BaCu<sub>2</sub>Ga<sub>5</sub> (No. 71) by DFT-PBEsol => lowest Γ-point phonon frequency excluding acoustic modes (imaginary reported as negative) 64.61 cm^-1
SmCr<sub>2</sub>Si<sub>2</sub> (No. 139) by TASK => electronic DOS in a window of about ±0.2 eV centered on the Fermi energy 1.183 states/eV per atom, maximum spin magnetic moment on a single atom 5.202 μB